First-principles data

## In5As3S3 in Cm
r2SCAN results
calculated least direct gap: 1.10 eV

## La3MgN in Pm-3m, cubic, (111) face
PBEsol results
work function: 3.11 eV

## YTiGe in I4/mmm, tetragonal
r2SCAN+rVV10 results
density: 5.53 g/cm³
energy above competing phases: -48 meV/atom
cohesive energy: 5.27 eV/atom
states at Fermi level: 0.44 per eV per atom

## Cu2ZnSiTe2S2 in C2
HSE06+D3 results
volume: 21.2 Å³ per atom

## ZnTe in P6422, hexagonal, neutral missing Te atom
r2SCAN+rVV10 results
change of the net moment by a vacancy: 0.00 μB

## Mn3Pd5Sn2 in R-3m, rhombohedral, (11-20) face
r2SCAN results
adsorption energy of O by r2SCAN: -0.36 eV
adsorption energy of CO by r2SCAN: -1.05 eV
adsorption energy of O less that of CO by r2SCAN: 0.689 eV

## ilmenite-type ZnMnO3
r2SCAN+rVV10 results
remark: the magnetic order is undecided
magnetic moment: 0.60 μB per atom

## wurtzite MgSe in P63mc
r2SCAN results
electronic permittivity by r2SCAN: 4.24
experimental value: MgSe (rock-salt, Fm-3m): electronic permittivity = 5.95